{"formula": "Ti diffusion along the Σ5 twist grain boundary on the (001) plane of fcc Al", "xc": "GGA-PBEsol", "remark": "the same calculation in r2SCAN missed its lab check", "ΔE_sub of Ti relative to the most stable Ti state there [eV]": 0.00, "relative energy of the substitutional Ti–vacancy pair on Al sites, referenced to the most stable Ti state there [eV]": 0.61, "Ti interstitial(cy) energy relative to the Ti ground-state configuration there [eV]": 1.00}